DFT results

RPBE on rescaled rev-vdW-DF2 geometries gives interstitial nitrogen just below the Al/Ir-terminated (110) surface of IrAl (energetically most favourable site up to 2.15 Å into the slab, at 2.0 N atoms per square nanometre) (remark: the same calculation in rev-vdW-DF2 missed its lab check on pure metals) an absorption energy (N taken from gaseous NH3 minus 3/2 H2, negative if exothermic) of 3.66 eV and an energy relative to N on the surface of 2.14 eV. RPBE on rescaled rev-vdW-DF2 geometries predicts that Rh(111) with subsurface interstitial C (C areal density 1.8 nm⁻², energetically preferred site between 2.15 and 4.3 Å deep) (remark: the same calculation in rev-vdW-DF2 missed its lab check on pure metals) has an absorption energy (C taken from gaseous CH4 minus 2 H2, negative if exothermic) of 2.34 eV and an energy relative to C on the surface of 0.67 eV. RPBE on rescaled rev-vdW-DF2 geometries gives Ta(110) with subsurface interstitial C (energetically most favourable site up to 2.15 Å into the slab, at 1.6 C atoms per square nanometre) (remark: the same calculation in rev-vdW-DF2 missed its lab check on pure metals) an absorption energy (C taken from gaseous CH4 minus 2 H2, negative if exothermic) of 0.45 eV and an energy relative to C on the surface of 0.15 eV. BEEF-vdW on rescaled rev-vdW-DF2 geometries gives subsurface interstitial H under the Ni/Si-terminated NiSi(111) surface (axes b < a < c, 1.3 H atoms/nm², most stable site up to 2.15 Å deep) (remark: the same calculation in rev-vdW-DF2 missed its lab check on pure metals) an absorption energy (H taken from gaseous ½ H2, negative if exothermic) of 0.84 eV and an energy relative to H on the surface of 1.41 eV. rev-vdW-DF2 predicts that subsurface interstitial O under the Cu(110) surface (1.8 O atoms/nm², most stable site up to 2.15 Å deep) (remark: this method missed its lab check on pure metals) has an absorption energy (O taken from gaseous H2O minus H2, negative if exothermic) of 2.13 eV and an energy relative to O on the surface of 1.48 eV. r²SCAN+rVV10 on rescaled rev-vdW-DF2 geometries predicts that interstitial boron just below the Al/Sc-terminated (111) surface of Al₃Sc (energetically most favourable site up to 2.15 Å into the slab, at 1.1 B atoms per square nanometre) (remark: the same calculation in rev-vdW-DF2 missed its lab check on pure metals; a host atom moved far off its site) has an absorption energy (B taken from gaseous BH3 minus 3/2 H2, negative if exothermic) of -0.45 eV and an energy relative to B on the surface of -0.01 eV. BEEF-vdW on rescaled rev-vdW-DF2 geometries predicts that subsurface interstitial H under the Ru/Si-terminated CsCl-type RuSi(110) surface (H areal density 1.4 nm⁻², energetically preferred site between 2.15 and 4.3 Å deep) (remark: the same calculation in rev-vdW-DF2 missed its lab check on pure metals) has an absorption energy (H taken from gaseous ½ H2, negative if exothermic) of 1.62 eV and an energy relative to H on the surface of 1.67 eV. r²SCAN+rVV10 on rescaled rev-vdW-DF2 geometries predicts that subsurface interstitial N under the Si-terminated hexagonal MoSi2(10-11) surface (1.4 N atoms/nm², most stable site 2.15 to 4.3 Å deep) (remark: the same calculation in rev-vdW-DF2 missed its lab check on pure metals) has an absorption energy (N taken from gaseous NH3 minus 3/2 H2, negative if exothermic) of 2.98 eV and an energy relative to N on the surface of 2.53 eV. RPBE on rescaled rev-vdW-DF2 geometries gives subsurface interstitial C under the Mo(110) surface (1.8 C atoms/nm², most stable site up to 2.15 Å deep) (remark: the same calculation in rev-vdW-DF2 missed its lab check on pure metals) an absorption energy (C taken from gaseous CH4 minus 2 H2, negative if exothermic) of 2.05 eV and an energy relative to C on the surface of 0.69 eV. BEEF-vdW on rescaled rev-vdW-DF2 geometries predicts that Si-terminated TaSi₂(101̄2) with subsurface interstitial B (energetically most favourable site up to 2.15 Å into the slab, at 1.0 B atoms per square nanometre) (remark: the same calculation in rev-vdW-DF2 missed its lab check on pure metals) has an absorption energy (B taken from gaseous BH3 minus 3/2 H2, negative if exothermic) of -0.51 eV and an energy relative to B on the surface of 0.31 eV. rev-vdW-DF2 gives subsurface interstitial Cl under the Si-terminated CoSi2(111) surface (2.0 Cl atoms/nm², most stable site 2.58 to 5.16 Å deep) (remark: this method missed its lab check on pure metals; the thin clean slab is slightly more stable with its upper planes slid; a whole plane shifted sideways, so it may depend on the slab's size) an absorption energy (Cl taken from gaseous HCl minus ½ H2, negative if exothermic) of 4.80 eV and an energy relative to Cl on the surface of 5.76 eV. RPBE on rescaled rev-vdW-DF2 geometries gives phosphorus interstitial in the subsurface region of C54-TiSi₂(111) (Si-terminated) (axes a < b < c, 1.5 P atoms/nm², most stable site 2.15 to 4.3 Å deep) (remark: the same calculation in rev-vdW-DF2 missed its lab check on pure metals; the clean surface is partly reconstructed; metastable, as a structure with a displaced host atom lies over 1 eV lower) an absorption energy (P taken from gaseous PH3 minus 3/2 H2, negative if exothermic) of 2.85 eV and an energy relative to P on the surface of 3.35 eV. rev-vdW-DF2 predicts that subsurface interstitial N under the Ru(10-10) surface (1.4 N atoms/nm², most stable site up to 2.15 Å deep) (remark: this method missed its lab check on pure metals) has an absorption energy (N taken from gaseous NH3 minus 3/2 H2, negative if exothermic) of 1.67 eV and an energy relative to N on the surface of 1.58 eV. r²SCAN+rVV10 on rescaled rev-vdW-DF2 geometries gives subsurface interstitial Si under the Al-terminated Al3Ta(110) surface (1.4 Si atoms/nm², most stable site 2.15 to 5 Å deep) (remark: the same calculation in rev-vdW-DF2 missed its lab check on pure metals; metastable, as a structure with a displaced host atom lies over 1 eV lower) an absorption energy (Si taken from solid Si, negative if exothermic) of 3.33 eV. BEEF-vdW on rescaled rev-vdW-DF2 geometries predicts that Si-terminated NiSi₂(111) with subsurface interstitial Cl (Cl areal density 2.0 nm⁻², energetically preferred site between 2.58 and 5.16 Å deep) (remark: the same calculation in rev-vdW-DF2 missed its lab check on pure metals; a whole plane shifted sideways, so it may depend on the slab's size) has an absorption energy (Cl taken from gaseous HCl minus ½ H2, negative if exothermic) of 5.39 eV and an energy relative to Cl on the surface of 6.64 eV. BEEF-vdW on rescaled rev-vdW-DF2 geometries predicts that subsurface interstitial Si under the Al-terminated θ-CuAl2(001) surface (1.4 Si atoms/nm², most stable site 2.15 to 4.3 Å deep) (remark: the same calculation in rev-vdW-DF2 missed its lab check on pure metals; a whole plane shifted sideways, so it may depend on the slab's size; metastable, as a structure with a displaced host atom lies lower) has an absorption energy (Si taken from solid Si, negative if exothermic) of 1.77 eV and an energy relative to Si on the surface of 1.73 eV. BEEF-vdW on rescaled rev-vdW-DF2 geometries predicts that Pt(111) with subsurface interstitial B (energetically most favourable site up to 2.15 Å into the slab, at 2.1 B atoms per square nanometre) (remark: the same calculation in rev-vdW-DF2 missed its lab check on pure metals) has an absorption energy (B taken from gaseous BH3 minus 3/2 H2, negative if exothermic) of -1.98 eV and an energy relative to B on the surface of -0.62 eV. r²SCAN+rVV10 on rescaled rev-vdW-DF2 geometries predicts that subsurface interstitial C under the Si-terminated tetragonal WSi2(112) surface (1.2 C atoms/nm², most stable site up to 2.15 Å deep) (remark: the same calculation in rev-vdW-DF2 missed its lab check on pure metals) has an absorption energy (C taken from gaseous CH4 minus 2 H2, negative if exothermic) of 3.26 eV and an energy relative to C on the surface of 0.92 eV. r²SCAN+rVV10 on rescaled rev-vdW-DF2 geometries gives Ir(111) with subsurface interstitial Si (Si areal density 1.7 nm⁻², energetically preferred site between 2.15 and 4.3 Å deep) (remark: the same calculation in rev-vdW-DF2 missed its lab check on pure metals; metastable, as a structure with a displaced host atom lies over 1 eV lower) an absorption energy (Si taken from solid Si, negative if exothermic) of 3.44 eV and an energy relative to Si on the surface of 4.85 eV.